## FE Hf$_{0.5}$Zr$_{0.5}$O$_{2}$(111) (Pca2_1) between (111)-oriented platinum plates with no voltage across them, 6 cation planes thick, ordered alloy, fcc Pt strained to fit the film, abrupt single-domain model, polarization counted from cubic fluorite, with Al in place of all the outermost cations and 1/2 O removed for each outermost cation at its top interface, at the bottom electrode
LDA on r²SCAN+rVV10 geometries results
remark: the same calculation in r2SCAN+rVV10 missed its lab check; an electrode reconstructed; includes any change in the interface's bonding
electron barrier with polarization pointing away from the electrode minus that with it pointing toward the electrode: 0.10 eV

## shorted MIM capacitor with a wurtzite Al$_{0.67}$Sc$_{0.33}$N(0001) dielectric and Pt(111) electrodes, 8 cation planes thick, ordered alloy with zigzag chains of the rarer cation, fcc Pt strained to fit the film, single domain, with 1/3 O added for each outermost cation at its top interface, at the bottom electrode
PBEsol on r²SCAN+rVV10 geometries results
remark: the same calculation in r2SCAN+rVV10 missed its lab check; an interface reacted; includes any change in the interface's bonding
electron barrier with polarization pointing away from the electrode minus that with it pointing toward the electrode: -0.55 eV

## wurtzite Al$_{0.86}$B$_{0.14}$N(0001) film sandwiched between N-terminated TaN(111) electrodes under short-circuit conditions, 8 cation layers thick, ordered alloy with zigzag minority-cation chains, rock-salt TaN strained to match the film, single domain
PBEsol on r²SCAN+rVV10 geometries results
remark: the same calculation in r2SCAN+rVV10 missed its lab check; an electrode reconstructed; an interface reacted; includes any change in the interface's bonding
electron barrier with polarization pointing away from the electrode minus that with it pointing toward the electrode: -0.60 eV

## polar Pca2_1 ZrO$_{2}$(001) slab between the Ti faces of two TiN(111) electrodes shorted together, 8 cation planes thick, rock-salt TiN strained to fit the film, abrupt single-domain model, polarization counted from cubic fluorite, with 1/2 F added for each outermost cation at its top interface, at the top electrode
LDA on r²SCAN+rVV10 geometries results
remark: the same calculation in r2SCAN+rVV10 missed its lab check; a band edge is near the Fermi level in r2SCAN+rVV10, so carriers may spill into the film; electrons in the film probably pin an interface's barrier; includes any change in the interface's bonding
electron barrier with polarization pointing away from the electrode minus that with it pointing toward the electrode: -0.08 eV

## W/o-Hf$_{0.5}$Zr$_{0.5}$O$_{2}$/W stack in short circuit ((001)-oriented Pca2_1 film, (110)-oriented metal), 8 cation planes thick, ordered alloy, bcc W strained to fit the film, abrupt single-domain model, polarization counted from cubic fluorite, with 1 O added for each outermost cation at its top interface, at the top electrode
r²SCAN+rVV10 results
remark: this method missed its lab check; includes any change in the interface's bonding
electron barrier with polarization pointing away from the electrode minus that with it pointing toward the electrode: 0.63 eV
λ$_{eff}$ of the electrode/film interface: 0.052 Å

## polar Pca2_1 Hf$_{0.5}$Zr$_{0.5}$O$_{2}$(001) slab between the O faces of two RuO$_{2}$(100) electrodes shorted together, 8 cation planes thick, ordered alloy, rutile RuO2 strained to fit the film, abrupt single-domain model, polarization counted from cubic fluorite, with 1 O added for each outermost cation at its top interface, at the bottom electrode
RPBE on r²SCAN+rVV10 geometries results
remark: the same calculation in r2SCAN+rVV10 missed its lab check; carriers spilled into the film in r2SCAN+rVV10, so barriers and fields reflect a pinned band edge, not the interface; sensitive to spin; includes any change in the interface's bonding
electron barrier with polarization pointing away from the electrode minus that with it pointing toward the electrode: 1.42 eV

## a shorted capacitor of wurtzite Al0.67Sc0.33N (0001) between Mo(110) electrodes, 8 cation planes thick, ordered alloy with zigzag chains of the rarer cation, bcc Mo strained to fit the film, single domain, with Y in place of all the outermost cations at its top interface, at the top electrode
r²SCAN+rVV10 results
remark: this method missed its lab check; an interface reacted; carriers spilled into the film in r2SCAN+rVV10, so barriers and fields reflect a pinned band edge, not the interface; includes any change in the interface's bonding
electron barrier with polarization pointing away from the electrode minus that with it pointing toward the electrode: -2.20 eV
λ$_{eff}$ of the electrode/film interface: -0.084 Å

## Al/o-HfO$_{2}$/Al stack in short circuit ((001)-oriented Pca2_1 film, (111)-oriented metal), single-domain film of 8 cation layers, sharp interfaces, fcc Al electrodes strained to the film lattice, P relative to cubic fluorite
TASK on r²SCAN+rVV10 geometries results
remark: the same calculation in r2SCAN+rVV10 missed its lab check; the electrode is strained by up to 7.3%; includes any change in the interface's bonding
electron barrier with polarization pointing away from the electrode minus that with it pointing toward the electrode: -0.28 eV

## Mo/o-Hf$_{0.5}$Zr$_{0.5}$O$_{2}$/Mo stack in short circuit ((001)-oriented Pca2_1 film, (110)-oriented metal), 8 cation planes thick, ordered alloy, bcc Mo strained to fit the film, abrupt single-domain model, polarization counted from cubic fluorite, with 1/2 O removed and 1/2 N added for each outermost cation at its top interface, at the bottom electrode
r²SCAN+rVV10 results
remark: this method missed its lab check; includes any change in the interface's bonding
electron barrier with polarization pointing away from the electrode minus that with it pointing toward the electrode: 0.04 eV
λ$_{eff}$ of the electrode/film interface: 0.003 Å

## Mo/o-HfO$_{2}$/Mo stack in short circuit ((001)-oriented Pca2_1 film, (110)-oriented metal), 8 cation planes thick, bcc Mo strained to fit the film, abrupt single-domain model, polarization counted from cubic fluorite, with 1 O removed for each outermost cation at its top interface, at the top electrode
LDA on r²SCAN+rVV10 geometries results
remark: the same calculation in r2SCAN+rVV10 missed its lab check; includes any change in the interface's bonding
electron barrier with polarization pointing away from the electrode minus that with it pointing toward the electrode: 0.83 eV

## shorted capacitor of wurtzite Al$_{0.67}$Sc$_{0.33}$N (0001) on Pt(111) and under W(110), 8 cation planes thick, ordered alloy with zigzag chains of the rarer cation, fcc Pt and bcc W strained to fit the film, abrupt single-domain model, at the bottom electrode
RPBE on r²SCAN+rVV10 geometries results
remark: the same calculation in r2SCAN+rVV10 missed its lab check; an electrode reconstructed; includes any change in the interface's bonding
electron barrier with polarization pointing away from the electrode minus that with it pointing toward the electrode: -0.40 eV

## shorted MIM capacitor with a wurtzite AlN(0001) dielectric and Pt(111) electrodes, 8 cation planes thick, fcc Pt strained to fit the film, abrupt single-domain model, with 1 N removed and 1 O added for each outermost cation at its top interface, at the bottom electrode
r²SCAN+rVV10 results
remark: this method missed its lab check; an electrode reconstructed; includes any change in the interface's bonding
electron barrier with polarization pointing away from the electrode minus that with it pointing toward the electrode: -0.09 eV
λ$_{eff}$ of the electrode/film interface: -0.003 Å